Computed values

At the r2SCAN on r2SCAN+rVV10 geometries level, a free-standing HfO₂ slab (parent phase: monoclinic P21/c, orientation: (-111), cation layers: 6) (with 2 H2O taken up on each face, doped with 1 Ti for Hf per 44 Å² cell, dopants in the outermost cation layer) (remark: the same calculation in r2SCAN+rVV10 missed its lab check) shows a segregation energy from the film's middle (negative if favorable) of -0.140 eV per Ti.

At the PBEsol on r2SCAN+rVV10 geometries level, a free-standing Hf₀.₅Zr₀.₅O₂ slab (parent phase: monoclinic P21/c, orientation: (001), cation layers: 6) (Hf and Zr in alternate planes, 2×1 cell, bare, doped with 1 Ti for Hf per 53 Å² cell, dopants in the outermost cation layer at the face with the lower vacuum level before doping) (remark: the same calculation in r2SCAN+rVV10 missed its lab check; includes a lasting rearrangement of the host) shows a segregation energy from the film's middle (negative if favorable) of -0.920 eV per Ti.